Crystal  Symmetry  Case  Method  Mean atomic volume [A^3/atom]
GaAs3  Pm  no spin  r²SCAN+rVV10  23.8
In2S  P-3m1  -  HSE06  25.9
Cu3MoO6  P1  -  r²SCAN+U  11.0
AuSbS2  C2/c  -  r2SCAN  27.4
NaHo2Te3  P3m1  -  r2SCAN  30.3
beta-V2H  C2/m  -  r2SCAN  9.6
Tb4PtGa12  Im-3m  -  r2SCAN  18.5
Hf4ReRh2Ir  P4/mmm  -  r2SCAN  17.2
PbSc2Te3Se  Pnma  -  r2SCAN  29.4
Rh2Ir  P63/mmc  -  r2SCAN  13.9
Nb3Tc4In2  I4/mmm  -  PBEsol  16.8
TbBiV2W2O12  P21  -  r²SCAN+U  11.9